First-principles data

## cubic In2O3, Y atom occupying an In lattice site (Y_In), indium site of C2 point symmetry, charge q = +2, scattering from mobile carriers omitted, [defect] = 1 × 10²⁶ m⁻³
r²SCAN + T-matrix and Boltzmann transport results
remark: this method missed its lab check on dopants that give free carriers
mean phonon-defect scattering rate at 0.5 THz (mass perturbation only): 0.00079 ns⁻¹
mean phonon-defect scattering rate at 1 THz (mass perturbation only): 0.013 ns⁻¹
mean phonon-defect scattering rate at 1.5 THz (mass perturbation only): 0.066 ns⁻¹
mean phonon-defect scattering rate at 2 THz (mass perturbation only): 0.22 ns⁻¹
mean phonon-defect scattering rate at 3 THz (mass perturbation only): 1.5 ns⁻¹
mean phonon-defect scattering rate at 4 THz (mass perturbation only): 6.0 ns⁻¹

## C in Fd-3m, Se on C's site, charge +1, 1 unpaired electron, no free-carrier scattering, 1e20 defects/cm³
r²SCAN + T-matrix and Boltzmann transport results
remark: this method missed its lab check on dopants that give free carriers; leaves out scattering by the defect's spin or reorientation
mean phonon-defect scattering rate at 4 THz (mass perturbation only): 1.9 ns⁻¹
mean phonon-defect scattering rate at 6 THz (mass perturbation only): 18 ns⁻¹
mean phonon-defect scattering rate at 8 THz (mass perturbation only): 200 ns⁻¹
mean phonon-defect scattering rate at 12 THz (mass perturbation only): 200 ns⁻¹
mean phonon-defect scattering rate at 16 THz (mass perturbation only): 71 ns⁻¹
mean phonon-defect scattering rate at 24 THz (mass perturbation only): 75 ns⁻¹

## β-Si3N4 in P63/m, B on Si's site, neutral, 1 unpaired electron, 1e20 defects/cm³
r²SCAN + T-matrix and Boltzmann transport results
remark: this method missed its lab check; leaves out scattering by the defect's spin or reorientation; this method makes the pure crystal's conductivity far too high
mean phonon-defect scattering rate at 2 THz (mass perturbation only): 0.047 ns⁻¹
mean phonon-defect scattering rate at 3 THz (mass perturbation only): 0.30 ns⁻¹
mean phonon-defect scattering rate at 4 THz (mass perturbation only): 0.72 ns⁻¹
mean phonon-defect scattering rate at 6 THz (mass perturbation only): 3.8 ns⁻¹
mean phonon-defect scattering rate at 8 THz (mass perturbation only): 13 ns⁻¹
mean phonon-defect scattering rate at 12 THz (mass perturbation only): 22 ns⁻¹

## beta-Ga2O3, Cd atom occupying a Ga lattice site (Cd_Ga), q = -1 defects on Ga(oct) sites at 1E20/cm³, excl. free-carrier scattering
r²SCAN + T-matrix and Boltzmann transport results
remark: this method missed its lab check on dopants that give free carriers; the longest shear waves are probably too slow
mean phonon-defect scattering rate at 1 THz (mass perturbation only): 0.032 ns⁻¹